crystal, symmetry, theory, remark, top zone-centre optical mode [1/cm]
tetragonal Be2CuScTe4, I-42m, GGA-PBEsol, without LO-TO splitting, 459
MgYAuAg, F-43m, GGA-PBEsol, without LO-TO splitting, 214